r²SCAN run on CsLiMnTe2 (space group I-4m2) finished: crystallographic density Dx = 4.56 g/cm^3, cohesive energy Ec = 3.11 eV per atom
r²SCAN run on In1 Si2 Yb2 (space group P4/mbm) finished: crystallographic density Dx = 7.97 g/cm^3, cohesive energy Ec = 3.80 eV per atom, total density of states (TDOS) at EF = 0.85 per eV per atom
r2SCAN+rVV10 run on As1 Mn1 Ni1 (space group Pnma) finished: crystallographic density Dx = 7.63 g/cm^3, cohesive energy Ec = 4.22 eV per atom, total density of states (TDOS) at EF = 0.25 per eV per atom
GGA-PBE run on Cl3 K1 Ni1 (space group P6₃/mmc) finished: crystallographic density Dx = 2.75 g/cm^3, cohesive energy Ec = 3.19 eV per atom
r²SCAN run on KVCl3 (space group P63/mmc) finished: crystallographic density Dx = 2.63 g/cm^3, E_compound − E_competing phases = -26 meV/atom, cohesive energy Ec = 3.83 eV per atom
r²SCAN run on In1 Te1 (space group I4/mcm) finished: crystallographic density Dx = 6.38 g/cm^3, E_compound − E_competing phases = 345 meV/atom, cohesive energy Ec = 2.47 eV per atom, total density of states (TDOS) at EF = 0.29 per eV per atom; vs experiment: In1 Te1 (tetragonal, I4/mcm): density 6.29 g/cm³
r²SCAN run on K2BeS2 (space group P21/c) finished: crystallographic density Dx = 1.91 g/cm^3, E_compound − E_competing phases = 16 meV/atom, cohesive energy Ec = 3.60 eV per atom
r²SCAN run on Al4 Os5 (space group I4/mmm) finished: crystallographic density Dx = 14.42 g/cm^3, E_compound − E_competing phases = 50 meV/atom, cohesive energy Ec = 6.48 eV per atom, total density of states (TDOS) at EF = 0.56 per eV per atom
r2SCAN+rVV10 run on Li2Mn7Bi8 (space group P-3m1) finished: crystallographic density Dx = 8.87 g/cm^3, cohesive energy Ec = 2.90 eV per atom, total density of states (TDOS) at EF = 0.301 per eV per atom
r²SCAN run on B1 I4 Tl1 (space group I4₁/amd) finished: crystallographic density Dx = 4.72 g/cm^3, E_compound − E_competing phases = 49 meV/atom, cohesive energy Ec = 2.49 eV per atom
r²SCAN run on Co3 La2 (space group Cmce) finished: crystallographic density Dx = 7.56 g/cm^3, E_compound − E_competing phases = 21 meV/atom, cohesive energy Ec = 4.43 eV per atom, total density of states (TDOS) at EF = 0.69 per eV per atom
r2SCAN+rVV10 run on Bi1 Cl6 K3 (space group P4₂/m) finished: crystallographic density Dx = 3.09 g/cm^3, E_compound − E_competing phases = 24 meV/atom, cohesive energy Ec = 3.22 eV per atom